DFT results

Calculations on Ca3N (P63/mcm) with r2SCAN+rVV10, from the optical spectrum yield a plasma energy of the free electrons of 3.34 eV.